First-principles data

formula  symmetry  system  method  remark  result
diamond cubic Si  Fd-3m  Ni on Si's site, in its lowest form at each charge  DFT-HSE06  the spin is unsure  change in defect formation energy at -1.5% volumetric strain under hydrostatic deformation, charge state 0 -81 meV; change in defect formation energy at +1.5% volumetric strain under hydrostatic deformation, charge state 0 73 meV; ΔE_f at -2% biaxial strain in the (001) plane, lowest-energy defect orientation, q = 0 -523 meV; ΔE_f at +2% biaxial strain in the (001) plane, lowest-energy defect orientation, q = 0 -58 meV; formation enthalpy change of the defect in charge state 0 with uniaxial loading along [110] to -1% strain, preferred orientation -114 meV; formation enthalpy change of the defect in charge state 0 with uniaxial loading along [110] to +1% strain, preferred orientation -63 meV
3C-silicon carbide  F-43m  hydrogen–hydrogen complex (H_i–H_i), lowest-energy structure taken separately for each charge  DFT-HSE06  not checked against measurements  change in defect formation energy at -1.5% volumetric strain under hydrostatic deformation, charge state 0 178 meV; change in defect formation energy at +1.5% volumetric strain under hydrostatic deformation, charge state 0 -179 meV; ΔE_f at -2% biaxial strain in the (001) plane, lowest-energy defect orientation, q = 0 270 meV; ΔE_f at +2% biaxial strain in the (001) plane, lowest-energy defect orientation, q = 0 -332 meV; formation enthalpy change of the defect in charge state 0 with uniaxial loading along [110] to -1% strain, preferred orientation 47 meV; formation enthalpy change of the defect in charge state 0 with uniaxial loading along [110] to +1% strain, preferred orientation -133 meV
wurtzite AlN  P63mc  K on Al's site, in its lowest form at each charge  DFT-HSE06  the spin is unsure; not checked against measurements  change in defect formation energy at -1.5% volumetric strain under hydrostatic deformation, charge state 0 311 meV; change in defect formation energy at +1.5% volumetric strain under hydrostatic deformation, charge state 0 -309 meV; ΔE_form (-2% biaxial strain, (001) plane, q = 0) 605 meV; ΔE_form (+2% biaxial strain, (001) plane, q = 0) -661 meV; formation enthalpy change of the defect in charge state 0 with uniaxial loading along [100] to -1% strain, preferred orientation 102 meV; formation enthalpy change of the defect in charge state 0 with uniaxial loading along [100] to +1% strain, preferred orientation -128 meV
monoclinic hafnium oxide  -  nitrogen–nitrogen complex (N_i–N_i), lowest-energy structure taken separately for each charge  DFT-HSE06  not checked against measurements  change in defect formation energy at -1.5% volumetric strain under hydrostatic deformation, charge state 0 234 meV; change in defect formation energy at +1.5% volumetric strain under hydrostatic deformation, charge state 0 -214 meV; ΔE_form (-2% biaxial strain, (001) plane, q = 0) 236 meV; ΔE_form (+2% biaxial strain, (001) plane, q = 0) -244 meV; change in defect formation energy at -1% strain under uniaxial stress along [100], charge state 0 43 meV; change in defect formation energy at +1% strain under uniaxial stress along [100], charge state 0 -37 meV